vdW-DF2 gives Co₃N (P6₃22, #182) (ε_biax = -1.5% in the (112̄0) plane) a total magnetic moment per atom of 0.49 Bohr magnetons per atom.
OFR2 gives MnCo₂In (Fm3̄m, #225) a total magnetic moment per atom of 1.13 Bohr magnetons per atom.